compound & space group & case & method & remark & result \\
\hline
Gd2LaYO6 & P3m1 & 2 + 2 superlattice & SevenNet-l3i5 (machine-learned potential) & - & volume 14.9 Å3/atom \\
TaWCN & P3m1 & (1,1) superlattice & DFT-LDA & - & volume 12.5 Å3/atom \\
HfZrS4 & P-3m1 & 1 + 1 superlattice & GW (G0W0@PBE) & doubtful: differences from other cells or methods may come from unequal k-meshes, smearings or other settings & computed band gap 1.55 eV \\
HgZnSiSe$_2$S$_2$ & P-4 & (2,2) superlattice & PBE+D3(BJ)+U & - & harmonic mean of the directional hole effective masses 0.581 m_0 \\
PdPtTe$_2$Se$_2$ & P3m1 & (1,1) superlattice & DFT-LDA & - & density of states within about 0.4 eV of the Fermi energy 0.386 states/eV per atom \\
otavite (cadmium(II) carbonate) & - & - & PW91 & - & conduction-band effective mass 0.59 m_0 \\
FeRuSiP & Pm & (1,1) superlattice & SevenNet-l3i5 (machine-learned potential) & - & bulk elastic modulus 221 GPa \\
KLaTiRuO$_6$ & P4/mmm & (2,2) superlattice & DFT (PBEsol) & - & theoretical density 5.921 g/cm3; average nearest-neighbor distance ⟨d$_{NN}$⟩ 2.094 angstrom; lattice parameter a 3.898 angstrom; unit-cell edge length c 15.62 angstrom; mean separation ⟨d⟩ between ruthenium and its 6 closest neighbors 1.964 angstrom; mean separation ⟨d⟩ between titanium and its 6 closest neighbors 1.952 angstrom \\